First-principles data

Compound; Space group; System; Method; Remark; Result
H-covered Mo₃Si(110) surface with Si termination (atomic H adlayer); -; surface cell area 1.35 nm²; rev-vdW-DF2; lies above a mixture of thinner and denser layers in rev-vdW-DF2; "work function Φ at 3.0 nm⁻² 4.78 eV; average net Bader charge on each adsorbate at 3.0 nm^-2 -0.53 e; work function Φ at 5.9 nm⁻² 4.95 eV; average net Bader charge on each adsorbate at 5.9 nm^-2 -0.50 e; work function Φ at 8.9 nm⁻² 4.96 eV; average net Bader charge on each adsorbate at 8.9 nm^-2 -0.41 e"
reaction [ZrCl₃(H₂O)₄]⁺ + Cl⁻ ⇌ [ZrCl₄(H₂O)₂] + 2 H₂O in aqueous solution; -; -; PBE0-D3(BJ)/SMD//B3LYP-D4 with no outer waters; "the same calculation in ωB97M-V/SMD missed its lab check; the method's mean absolute error on like measurements is 8.8 log units"; log K for binding at 25 °C 10.6
B-Nb2O5; C2/c; Sb on Nb's site; HSE06; this charge state isn't settled; "nearest-neighbour Sb–O distance, charge state -2 1.97 Å; distance of the Sb atom from the lattice site, charge -2 0.11 Å"
aqueous cleavage of the B-O bond of B(OH)2-OPO(OH)2 (a cluster model of borophosphosilicate glass) by water; -; pure water, 3 explicit water molecules added, via the associative pathway; r2SCAN-D4/SMD//B3LYP-D4; "this method missed its lab check; in ωB97M-V/SMD it lies below a neighboring minimum, so is no barrier from that side"; free energy of the hydrogen-transfer transition state TS2 with respect to the isolated reactants at 25 °C -15.5 kJ/mol
bare Ru(0001); -; "C atom (in C8H8O2Ru; bonded to O and Ru, and to 3 Ru of the surface; one of 2 alike) of reacted tricarbonyl(1,3-cyclohexadiene)ruthenium (split into C8H8O2Ru (on Ru) and CO (on Ru)), coverage 0.99 per nm²"; r2SCAN ΔSCF on r2SCAN+rVV10 geometries; "its lab check passed, but had no case like this; other products may be lower"; C 1s binding energy (referenced to the Fermi level, calibrated to one measured line) 285.24 eV
N dangling bond (backed by two Ga and one Al) with S in place of the N near the interface of Al2O3 on Al0.25Ga0.75N(0001); -; in the Al₀.₂₅Ga₀.₇₅N, 1.3 Å away from interface 2 with Al₂O₃, nitrogen face (000-1); HISS; "one site in one model; not checked against measurements"; passivation reaction energy (negative if exothermic) exchanging atoms with orthorhombic S8 and N2 molecules (Fermi level at mid-gap of Al0.25Ga0.75N) -1.66 eV
a-InGaZnO (In:Ga:Zn = 5:1:3); -; "O atom (bonded to 1 In, 1 Ga and 2 Zn; 2.81 Å from the defect) at interstitial H (charge -1; as H on metal; nearest metals Zn at 1.7 Å, In at 1.8 Å, Zn at 2.6 Å, Zn at 3.1 Å and Ga at 3.2 Å)"; HSE06 on r2SCAN geometries; "such values missed their lab check; a learned potential made the glass; usually not the lowest form at this charge"; ¹⁷O quadrupolar coupling constant C_Q -2.69 MHz
N atom adsorbed on bare RuO₂(110); -; 0.85 adsorbates per nm²; r2SCAN+rVV10; "this method missed its lab check; the slab's magnetism is unchecked; the slab's magnetism is probably much exaggerated; at best metastable, as a reacted form is lower in r2SCAN+rVV10"; "adsorption energy (negative if bound) -3.69 eV; adsorption energy with respect to 1/2 N₂(g) 1.10 eV"
a-InGaZnO₄; -; "O atom (bonded to 2 In and 2 Zn; 2.67 Å from the defect) at interstitial H (charge +1; as a hydroxyl; nearest metals Ga at 2.4 Å, Zn at 2.5 Å, Zn at 2.7 Å, Zn at 2.8 Å and Ga at 3.0 Å)"; LAK on r2SCAN geometries; "such values missed their lab check; a learned potential made the glass"; ¹⁷O quadrupolar coupling constant C_Q -2.77 MHz
a-SiO₂ with a surface OH coverage of 4.1 per nm²; -; dicarbonyl(methylcyclopentadienyl)(nitrosyl)molybdenum adsorbed, in-plane cell area 1.45 nm², pressure of the gas 10 Pa; transition-state theory on ωB97M-V//r2SCAN+rVV10; "not checked against measurements; one patch of a glass that a learned potential made; the slab has a lower form"; log10(θ) at adsorption-desorption equilibrium for the intact molecule, 250 °C, reactions ignored -3.1
amorphous Si3N4 with 4.3 NH2 and 4.3 NH per nm²; -; "reaction N-H* + MoO2Cl2 → N-MoO2Cl* + HCl at a full inhibitor layer of trichloro(propyl)silane (bound by Si(nPr)Cl3 + H* → SiC3H7Cl2* + HCl; 2.6 per nm²), 1.16 nm² cell"; rev-vdW-DF2//r2SCAN+rVV10; "not checked against measurements; its edge-sharing tetrahedra may be unusually reactive; one patch of a glass that a learned potential made; the slab has a lower form"; reaction energy to the fully separated products, referenced to the separated reactants 0.67 eV
the gas-phase abstraction GeCl4 + SiH3 → GeCl3 + SiH3Cl; -; -; transition-state theory with Eckart tunneling on PBE0-D3(BJ)//ωB97X-D3(BJ); -; "log₁₀[k∞(100 °C)/(cm³ molec⁻¹ s⁻¹)] -13.5; log₁₀[k∞(200 °C)/(cm³ molec⁻¹ s⁻¹)] -13.2; log₁₀[k∞(300 °C)/(cm³ molec⁻¹ s⁻¹)] -13.0; log₁₀[k∞(400 °C)/(cm³ molec⁻¹ s⁻¹)] -12.9"
Si-substituted InP (F-43m, 1.56% Si occupancy on the In site, 3.1×10²⁰ cm⁻³); -; regular array of uncharged dopant atoms, r2SCAN+rVV10-optimized cell of the undoped host, spin-orbit effects omitted; TASK on r2SCAN geometries; "not checked against measurements; the sampled k-points may miss some valleys"; Fermi level relative to the conduction band minimum of the undoped host at the same electron concentration with a jellium background 0.643 eV
Hf₀.₅Zr₀.₅O₂ (polar orthorhombic Pca2₁) doped with Nd on 12.5% of the cation sublattice and charge-balanced by vacancies on 3.12% of O sites; -; cell relaxed to zero stress, single Hf₁₄Zr₁₄Nd₄O₆₂ SQS, all units switched together through Pbcm, oxygen penetrating the cation planes; r2SCAN+rVV10; not checked against measurements; "ferroelectric switching barrier 159.1 meV per formula unit; energy difference between the reversed and initial states at fixed dopant positions 28.2 meV per formula unit; Ps along c (ΔP/2) 68.6 μC/cm2"
the Σ3 (55-1)/(117)[1-10] asymmetric tilt grain boundary in rock-salt TiN; -; -; r2SCAN + Landauer transport; "this method missed its lab check on pure metals' clean boundaries; a lower structure may exist; may not be converged"; "specific resistance (resistance × area) 1.61 fΩ m²; average electron reflection coefficient, incident from the (55-1) grain 67.7 %; average electron reflection coefficient, incident from the (117) grain 64.6 %; Landauer conductance per unit area 0.4101 ×10¹⁵ S/m²"
free-standing (111) slab of monoclinic (P21/c) HfO₂ with 5 cation layers; -; εxx = εyy = +1.5%, clean slab; r2SCAN+rVV10; not checked against measurements; "average cation Bader charge in cation layer 1 from the surface (averaged over both surfaces) 2.62 e; average cation Bader charge in cation layer 2 from the surface (averaged over both surfaces) 2.66 e; average cation Bader charge in cation layer 3 from the surface (averaged over both surfaces) 2.65 e"